At the PBEsol level, tetragonal Al1 Pd1 Rh1 Zn1(110) surface in P4mm, No. 99 (4.3 Å thin film) shows a density of states within about 0.2 eV of the Fermi level of 0.411 states/eV per atom. According to HSE06, tetragonal Ba5 In8 La2 Sr1 in I4/mmm, No. 139 has a volume of 36 Å³ per atom. At the TM level, aluminum-site indium (5-fold site) in hexagonal Al6 Ca1 Pt4 in P-6m2, No. 187 (substitution level 1/18) shows a density of states within about 0.4 eV of the Fermi level of 0.362 states/eV per atom. At the WC level, monoclinic Ca6 S5(010) surface in C2/m, No. 12 (6.0 Å thin film) (remark: doubtful: it includes the strain energy of another functional's geometry) shows a surface energy of 1.0 J/m². According to AM05, orthorhombic Ge2 Hf2 Ni4 Si2 Zr1 in Imm2, No. 44 has a density of states within about 0.4 eV of the Fermi level of 0.392 states/eV per atom. At the r²SCAN+rVV10 level, thallium-site cadmium (site 1 of 2) in orthorhombic Fr1 I4 Tl3 in Cmmm, No. 65 (substitution level 1/12) (remark: doubtful: it includes the strain energy of another functional's geometry) shows a substitution energy of 1.3 eV. At the PBEsol level, orthorhombic Fe3 Ga3 Hf1 Rh3 Ti2 in Imm2, No. 44 shows a density of states within about 0.4 eV of the Fermi level of 0.299 states/eV per atom. According to r2SCAN, tetragonal Al1 In1 Se2(100) surface in I4/mcm, No. 140 (12.2 Å thin film) has a mean distance to the nearest neighbour of 2.524 Å, a distance between the film's outermost nuclei of 10.73 Å and a shortest distance between two atoms of 2.392 Å. At the r2SCAN level, orthorhombic Ge4 Nb3 Ti3 in Amm2, No. 38 shows a density of states within about 0.4 eV of the Fermi level of 0.404 states/eV per atom. According to r²SCAN+SOC, Sc substituting for Y in Y3Rh9Sn3Si2 in P-62m (1 in 6) has a density of states within about 0.4 eV of the Fermi level of 0.278 states/eV per atom. According to r2SCAN, cobalt-site lead (12-fold site) in hexagonal Al5 Co2 in P6_3/mmc, No. 194 (substitution level 1/8) has a substitution energy of 5.3 eV. At the HSE06 level, quadruple perovskite YMn3Al4O12 (remark: not the ground state) shows a theoretical widest gap near the Fermi level of 4.249 eV, a theoretical gap between filled and empty levels of 4.249 eV and a largest spin moment on one atom of 3.829 μB. At the optPBE-vdW level, a two-dimensional (2D) nanosheet of tetragonal Cr1 O5 P1 in P4/n, No. 85 (layer count 1) shows an electron affinity of 6.0 eV. According to MACE-MPA-0+D3(BJ) (machine-learned potential), orthorhombic In2 S1 Se1 in Pmn2_1, No. 31 has a lowest optical phonon at the zone centre (negative if imaginary) of 19.89 cm⁻¹. According to r²SCAN+rVV10, monoclinic Se2 Sn3 Ta1 Te6 in Pm, No. 6 has a density of states within about 0.4 eV of the Fermi level of 0.374 states/eV per atom. According to PBEsol+DMFT, Sb substituting for Cr in L12 CrPt3 in Pm-3m (1 in 8) has a largest lasting moment of a d shell in the paramagnet of 3.698 μB and a largest instantaneous moment of a d shell of 3.902 μB.